Formula, Symmetry, Method, Interband contribution to ε2 at 0.5 eV, Interband contribution to ε2 at 0.75 eV, Interband contribution to ε2 at 1 eV, Interband contribution to ε2 at 1.25 eV, Interband contribution to ε2 at 1.5 eV, Interband contribution to ε2 at 2 eV
NiCaGeSi, "Cmcm, No. 63", DFT (r2SCAN), 34, 25, 22, 15, 12, 10